Within r2SCAN+rVV10+SOC, PbCa$_{2}$F$_{6}$ in P$\bar{3}$m1 (remark: doubtful: it includes the strain energy of another functional's geometry) is found to have a formation energy of -3.66 eV per atom.
Within GGA-PBE, Hf$_{5}$C$_{2}$N$_{3}$ in R$\bar{3}$m is found to have a formation energy of -1.51 eV per atom.